compound; space group; system; functional; surface formation energy [J m⁻²]
Y₃ScH(1 1 0) slab; Pm3̄m; -; r2SCAN+rVV10; 1.29
ZnAl2Rh2O7; R3m; (11-20) surface; r2SCAN; 1.92
KPt(101̄0) slab; P6₃/mmc; -; PBE; 0.24
Y₃S₇(1 1 0) slab; Im3̄m; another cut; r2SCAN; 0.19